Computed values

MoCl5* → MoCl4* + Cl* on Mo(110) with 5.3 × 10¹⁴ Cl atoms/cm² present beforehand (1.12 nm² cell) was studied in harmonic transition-state theory on optB88-vdW//rev-vdW-DF2 (remark: the same calculation in rev-vdW-DF2 missed its lab check on clean surfaces' barriers; the layer rearranges into a higher form than its reference, and a lower one may exist; the barrier may be too low, as DFT didn't follow the whole path), where its log10 γ (reaction probability per gas-phase collision with the surface, no blocking by the layer, 300 °C) equals 0.0.